DFT results

Calculations on La3Hf in I4/mmm with r2SCAN yield a reflectance (450 nm) of 70 %, a reflectance (550 nm) of 72 %, a reflectance (633 nm) of 70 % and a reflectance (650 nm) of 71 %.
With r2SCAN, we obtain for AlCuTeO$_6$ in #102 an electron density of states mass of 17 m_e, an effective density of conduction states at 300 K of 1.7e+21 per cm³, a distance to the next conduction band of its spin of 0.00 eV, a hole mass of 1.6 m_e, a hole density of states mass of 1.5 m_e and an effective density of valence states at 300 K of 4.7e+19 per cm³.